DFT results

According to PBEsol, a neutral Sb-on-P antisite in Sc6AsP2Sb3 (C2/m) (36-atom cell, from the pure elements) has a formation energy of 1.38 eV.
At the LDA level, a neutral vacant arsenic site (site 3 of 6) in trigonal Al<sub>2</sub>InAs<sub>3</sub> (No. 156) (36-atom cell) (remark: doubtful) shows a net spin moment of the cell of 0.227 μB and a largest spin moment on one atom of 0.013 μB.
At the PET-OMat-S (machine-learned potential) level, tetragonal TaHfGe (No. 129) shows a volume of 18.5 Å³/atom.
At the HSE06 level, the (100) surface of CsAc2F7 (Cmmm) (15.5 Å film) shows a calculated smallest direct gap of 7.439 eV.
At the r²SCAN level, a neutral vacant bismuth site in tetragonal BiBa<sub>4</sub>Se<sub>2</sub> (No. 141) (28-atom cell) (remark: doubtful: the average over energy may be far from the value at the Fermi level itself, and can even change the other way) shows a density of states within about 0.4 eV of the Fermi level of 0.794 states/eV per atom.
At the PBEsol level, gallium on the cobalt site (next to 6 Co and 6 Cu) in rhombohedral Cu<sub>3</sub>Pt<sub>3</sub>Co<sub>2</sub> (No. 160) (12.5% Ga) shows a density of states within about 0.4 eV of the Fermi level of 0.915 states/eV per atom, a spin polarisation near the Fermi level of -35.83 %, a net spin moment of the cell of 12.73 μB and a largest spin moment on one atom of 1.807 μB.
According to HLE17, a (100)-oriented film of AlPt<sub>2</sub> (about 11 Å thick) has a density of states within about 0.2 eV of the Fermi level of 0.353 states/eV per atom.
At the PBEsol+U level, orthorhombic FeSbO<sub>4</sub> (No. 65) shows a net magnetic moment of 0.84 μB/atom.
According to PET-OMat-S (machine-learned potential), spinel Cr<sub>2</sub>CuSe<sub>4</sub> has a formation energy of -0.48 eV/atom.
At the r²SCAN level, Se substituting for Sb in In7As5Sb2 (C2/m) (1 in 4) shows a density of states within about 0.4 eV of the Fermi level of 0.442 states/eV per atom.
According to r²SCAN+SOC, the (101) facet of tetragonal Al<sub>4</sub>AuSc<sub>5</sub> (No. 123) (9.9 Å film) has a work function of 3.63 eV.
According to rVV10, a free-standing 2D crystal of monoclinic V<sub>2</sub>Te<sub>3</sub> (No. 12) (2 layers) has a work function of 4.76 eV.
At the PBEsol level, the (100) surface of Ba2MgBi2 (Cmc21) (9.9 Å film) shows a calculated smallest direct gap of 0.472 eV.
According to BEEF-vdW, the (100) facet of tetragonal CoPrGe (No. 129) (4.1 Å film) has a density of states within about 0.2 eV of the Fermi level of 2.133 states/eV per atom, a spin polarisation near the Fermi level of 90.59 % and a largest spin moment on one atom of 2.132 μB.
According to PET-MAD-S 1.6 (machine-learned potential), calcium on the lanthanum site in tetragonal Zn<sub>4</sub>Cu<sub>2</sub>La (No. 139) (1 in 4) has a substitution energy of 0.28 eV.
At the r²SCAN level, rhombohedral GaAl<sub>3</sub>Ni<sub>3</sub> (No. 166) shows a density of states within about 0.4 eV of the Fermi level of 0.423 states/eV per atom.
According to r²SCAN+SOC, the (110) facet of tetragonal AgAuTa (No. 129) (4.0 Å film) (remark: doubtful: it includes the strain energy of another functional's geometry) has a surface energy of 1.69 J/m2.
At the HSE12s level, tetragonal RuMoNb<sub>2</sub> (No. 123) shows a density of states within about 0.4 eV of the Fermi level of 0.317 states/eV per atom.
At the PBEsol level, rhombohedral ZnCuBa<sub>2</sub> (No. 160) shows a lowest optical phonon at the zone centre (negative if imaginary) of 45.12 cm⁻¹.
At the PBEsol level, the (100) facet of monoclinic TaCuSrS<sub>4</sub> (No. 11) (11.1 Å film) shows a surface energy of 1.17 J/m2.
At the HSE06 level, a neutral vacant manganese site in cubic Mn<sub>3</sub>Cr<sub>4</sub>CeO<sub>12</sub> (No. 204) (40-atom cell) (remark: not the ground state) shows a density of states within about 0.4 eV of the Fermi level of 0.072 states/eV per atom, a spin polarisation near the Fermi level of 99.64 %, a net spin moment of the cell of 43 μB and a largest spin moment on one atom of 3.430 μB.
At the HSE06 level, the (010) facet of monoclinic ordered Mg<sub>0.5</sub>Cd<sub>0.25</sub>Hg<sub>0.25</sub>Se (No. 8) (4.3 Å film) shows an electron affinity of 3.48 eV.
According to r²SCAN+SOC, antimony on the aluminum site (site 1 of 3) in hexagonal Al<sub>5</sub>W (No. 182) (1 in 30) has a density of states within about 0.4 eV of the Fermi level of 0.230 states/eV per atom.
At the PBEsol level, orthorhombic Zn<sub>3</sub>AgRh<sub>2</sub> (No. 65) shows a formation energy of -0.33 eV/atom.
At the HSE06 level, the (100) facet of tetragonal CoRh<sub>2</sub>Fe (No. 119) (5.5 Å film) shows a net magnetic moment of 1.92 μB/atom.
At the HSE12s level, the (010) facet of orthorhombic SnIn<sub>2</sub>Pd<sub>2</sub>RhY<sub>3</sub> (No. 38) (13.2 Å film) shows a work function of 3.53 eV.
According to PET-MAD-S 1.6 (machine-learned potential), Zr6Mo3W (Amm2) has a transverse speed of sound in a polycrystal of 1.105 km/s and an elastic Debye temperature of 138.2 K.
At the LDA level, a neutral vacant sulfur site (site 3 of 10) in monoclinic W<sub>4</sub>NbS<sub>10</sub> (No. 8) (30-atom cell) shows a density of states within about 0.4 eV of the Fermi level of 0.283 states/eV per atom.
At the r²SCAN level, a neutral vacant nitrogen site (next to 2 Ge and 2 Si) in rhombohedral HfGe<sub>3</sub>Si<sub>2</sub>N<sub>8</sub> (No. 160) (28-atom cell) shows a mean outward shift of the defect site's first shell of neighbours of 0.040 Å and a largest shift of a host atom of 0.186 Å.
According to HSE06, the (110) surface of TaWSi4 (P4/mmm) (4.6 Å film) (remark: doubtful: it includes the strain energy of another functional's geometry) has a surface energy of 2.40 J/m2.
According to r²SCAN, Ti substituting for Nb (site 4 of 4) in TaNbN2 (P3m1) (25% Ti) has a lattice constant a of 2.956 Å, a lattice constant c of 22.17 Å, a mean distance from the doped site to its 6 nearest neighbours of 2.157 Å and a change in volume per atom of -1.304 %.
According to GAM, monoclinic Pb<sub>2</sub>Cs<sub>2</sub>STe<sub>2</sub> (No. 12) has a mean electron effective mass of 0.68 m_e.